First-principles data

DFT (PBEsol) gives Ca7Pd2Au2 (space group Imm2) a volume per atom of 26.8 Å³/atom.
DFT (PBEsol) gives Co1 Cu4 Ni1 (space group P3m1) a volume per atom of 11.0 Å³/atom.
r2SCAN+D3(BJ) gives S8 Se2 Ta1 W4 (space group Cm) a volume per atom of 18.7 Å³/atom.
mBEEF gives Ag1 Hg2 In1 S1 Se3 (space group Cm) a volume per atom of 28.1 Å³/atom.